DFT results

Crystal  Space group  Method  Volume per atom [A^3/atom]
scandium tantalum niobium oxide (Sc₂TaNbO₈)  Cmmm  DFT-PBE  12.1